DFT results

| Formula | Symmetry | System | Theory | Remark | Result |
|---|---|---|---|---|---|
| TaNO | I4₁md | (001) plane strained biaxially by -1.5% | PBEsol | - | energy relative to the unstrained structure 6.825 meV atom⁻¹; mean in-plane normal stress in the tension-positive convention -5.288 GPa |
| magnesium hexafluorozirconate (MgZrF₆) | R-3 | - | HSE06 | without LO-TO splitting | top zone-centre optical mode 656 cm⁻¹ |
| LaAuZn₂Ge | I4mm | - | OFR2 | - | DOS within ~0.2 eV of E_F 0.409 states/eV per atom |
| Al₄AsSb₃ | P3m1 | - | WC | - | theoretical bandgap energy 0.23 eV |
| Ba₂MgS₃ | Immm | - | PET-OMAD-S (machine-learned potential) | without LO-TO splitting | top zone-centre optical mode 253 cm⁻¹ |
| B₂NP | P-4m2 | - | MS2 | - | theoretical bandgap energy 0.83 eV |
| BeCd3S4 | I-42m | - | PBEsol | - | wavenumber of the lowest-lying optical phonon at the Brillouin zone centre (negative if imaginary) 61.16 cm⁻¹; relative permittivity ε_r (electronic contribution, averaged over directions) 6.160; n_∞ (orientational average) 2.482; signed birefringence (n_ε − n_ω) -0.024 |
| MgHfCu₄ | F-43m | - | LDA | - | cell volume per atom 13.4 Å³/atom |